[r²SCAN+rVV10] bare monoclinic-phase ZrO2 (-111) substrate, F atom (bonded to C, and to Zr of the surface) of intact adsorbed hexafluoroacetylacetone (enol), coverage 0.75 × 10¹⁴ cm⁻² (remark: at best metastable, as a reacted form is lower): d_F-C = 1.42 angstrom, F–Zr(surf) bond length = 2.47 angstrom, z − z(top heavy atom of the adsorbate-free surface) = 1.1 angstrom
[r²SCAN+rVV10] bare CoSi2(111), ending in a Si-Co-Si trilayer, F atom (bonded to C) of intact adsorbed CF, coverage 0.91 per nm² (remark: at best metastable, as a reacted form is lower; a bond of the surface opens): d_F-C = 1.39 angstrom, z − z(top heavy atom of the adsorbate-free surface) = 2.2 angstrom